DFT results

| crystal | functional | spacing [Å] |
|---|---|---|
| interface between iridium(001) and zirconia(210) (polar orthorhombic hafnia type) | r2SCAN+rVV10 | 1.99 |